## orthorhombic Ca2ZnNi2 (Immm), (100) in-plane biaxial strain of +1.6%
DFT-HSE06 results
calculated E_gap: 0.00 eV